## Pt2TaS3Se3 (Cm), +2.4% biaxial strain in the (100) plane
rev-vdW-DF2 results
density of states within about 0.2 eV of the Fermi level: 0.506 states/eV per atom
energy relative to the unstrained cell: 5.365 meV/atom
mean in-plane stress, positive in tension: 1.691 GPa

## Cs2UO4 (I4/mmm)
GAM results
volume: 21.7 Å³ per atom